C₄H₃NO₃ (P2₁/c, No. 14) / r²SCAN+rVV10 / valence-band separation E_v1 − E_v2: 0.00 eV
C₄H₁₀N₄O₂ (P1̄, No. 2) / r²SCAN+rVV10 / valence-band separation E_v1 − E_v2: 0.16 eV
LiSb(BO₃)₂ (P2₁/c, No. 14) / DFT-r2SCAN / valence-band separation E_v1 − E_v2: 0.00 eV
RbBaTaO₄ (P2₁/m, No. 11) / r²SCAN+rVV10 / valence-band separation E_v1 − E_v2: 0.07 eV
AgZnCl₃ (C2/c, No. 15) / r²SCAN+rVV10 / valence-band separation E_v1 − E_v2: 0.00 eV
LaZrSbO₆ (P3̄1c, No. 163) / DFT-r2SCAN / valence-band separation E_v1 − E_v2: 0.00 eV
(HCl)2(Br2) (P-1) / r²SCAN+rVV10 / valence-band separation E_v1 − E_v2: 0.11 eV
Li₇SbO₆ (P1, No. 1) / DFT-r2SCAN / valence-band separation E_v1 − E_v2: 0.07 eV
AgAlSeS (Cc) / DFT-r2SCAN / valence-band separation E_v1 − E_v2: 0.26 eV
RbK₃(SeO₃)₂ (P3̄, No. 147) / DFT-r2SCAN / valence-band separation E_v1 − E_v2: 0.20 eV
Sc(NH₃)₂Br₃ (P1̄, No. 2) / r²SCAN+rVV10 / valence-band separation E_v1 − E_v2: 0.01 eV
Ba₂OsH₆ (Fm3̄m, No. 225) / DFT-r2SCAN / valence-band separation E_v1 − E_v2: 0.00 eV
monoclinic sodium yttrium chloride (P2₁/c, No. 14) / r²SCAN+rVV10 / valence-band separation E_v1 − E_v2: 0.00 eV
LaAgO₂ (R3̄m, No. 166) / DFT-r2SCAN / valence-band separation E_v1 − E_v2: 0.00 eV
potassium hexafluorovanadate(V) (R3̄, No. 148) / DFT-r2SCAN / valence-band separation E_v1 − E_v2: 0.11 eV
Cs₂Li₁₄Pb₃O₁₄ (Immm, No. 71) / DFT-r2SCAN / valence-band separation E_v1 − E_v2: 0.01 eV